Task: estimate the WC result for a (100) slab of NaAuI3 [C2/m] (11.0 Å slab).
Answer: electron affinity 5.18 eV

Q: What does r2SCAN meta-GGA give for In5Ga2P3Sb4 [Cm]?
A: The lattice constant a is 7.535 Å, the lattice constant b is 4.350 Å and the lattice constant c is 25.25 Å.

Task: estimate the PET-OMat-S (machine-learned potential) result for Y3Sb2S [P-3m1].
Answer: volume 26.8 Å³ per atom

Task: estimate the PET-OMat-S (machine-learned potential) result for Nb4Rh [R-3m].
Answer: elastic constant C44 67.49 GPa, Poisson's ratio (Hill average) 0.352, longitudinal speed of sound in a polycrystal 5.453 km/s, transverse speed of sound in a polycrystal 2.604 km/s and elastic Debye temperature 336.4 K

Task: estimate the HSE12s result for a sheet of TaMoSe4 [Pm] (2 layers).
Answer: work function 5.76 eV

Q: What does HISS+SOC give for a (11-20) slab of MgAuP [P3m1] (8.2 Å slab)?
A: The calculated band gap is 0.68 eV.

Task: estimate the DFT-LDA result for Y2CuSe [Cmcm].
Answer: density of states within about 0.2 eV of the Fermi level 0.656 states/eV per atom

Q: What does vdW-DF2 give for a Bi_Sc center (site 2 of 2) in Sc6SiSe3S2 [C2/m] (1-in-18 replacement) (remark: doubtful: it includes the strain energy of another functional's geometry)?
A: The substitution energy is 3.99 eV.